Computed values

| crystal | symmetry | theory | remark | magnetic moment per atom [Bohr magnetons per atom] |
|---|---|---|---|---|
| SrZnF4 | I41/a | r²SCAN | - | 0.00 |
| vanadium manganese silicide (V2Mn3Si2) | Immm, #71 | r²SCAN | the magnetic order is undecided | 0.52 |
| KBe2Sb2 | I4/mmm | r²SCAN | - | 0.00 |
| bismuth tin selenide (Bi2SnSe4) | P3m1, #156 | r2SCAN+rVV10 | - | 0.00 |
| Br2Ca2P2Th | R-3m, #166 | r2SCAN+rVV10 | - | 0.00 |
| sodium aluminum arsenide (Na3Al2As3) | Pmmn, #59 | r²SCAN | - | 0.00 |
| RbCdIn7 | P4/mmm | r2SCAN+rVV10 | - | 0.00 |
| La-Pb compound La3Pb | Pm-3m, #221 | r²SCAN | - | 0.28 |